* Ge2ZrNbO6 [Amm2, orthorhombic]: r2SCAN theoretical energy gap 0.00 eV
* CuAlI3Br [Cm]: LDA theoretical minimum direct energy gap 0.784 eV